Simulation summary

crystal & system & theory & remark & estimated outward kinetic energy of the ejected TiO$_2$ after a recoil of 23.21 eV [eV] & estimated outward kinetic energy of the ejected TiO$_3$ after a recoil of 29.66 eV [eV] \\
\hline
initially bare TiN(100) with 8.4 O_N substitutions per nm² & recoil ejection of TiO3 from the surface, kick along the outward normal to the group TiO3 as a whole with ligands that it shared with its neighbours, which has 2 Ti-N and 12 O-Ti bonds to the surface and whose Ti lies 0.36 Å below the highest atom, 0.71 nm² cell at 0 K & r2SCAN molecular dynamics & not checked against measurements & 0.11 & 7.59 \\